| Compound | Case | Method | Remark | Defect-induced gain in Bader electrons of the electrode |
|---|---|---|---|---|
| an O vacancy in a stack of amorphous HfO2 between TiN(001) electrodes | 2.0 Å from the electrode's outer plane at interface 1, at a site bonded to 2 Hf + 1 Ti, 8.6×10¹³ per cm² | DFT (PBEsol) | one site in one model | 0.54 |